Simulation summary

| formula | space group | system | theory | remark | density of states within about 0.4 eV of the Fermi level [states/eV per atom] |
|---|---|---|---|---|---|
| tetragonal Ir3Si | I4/mcm | - | DFT-LDA | doubtful: the average over energy may be far from the value at the Fermi level itself, and can even change the other way | 0.617 |
| tetragonal Mo4Al3 | I4/mmm | neutral aluminum monovacancy (next to 4 Al and 10 Mo), 35-atom cell | r2SCAN-L | - | 0.553 |
| Y2AuZn | P4/mmm | Cd substituting for Au, 1 in 8 | GGA-PBEsol | - | 0.759 |
| monoclinic Pd2Au3Cu | C2/m | neutral antisite gold on the palladium sublattice (site 3 of 3), 36-atom cell | r2SCAN+SOC | - | 0.390 |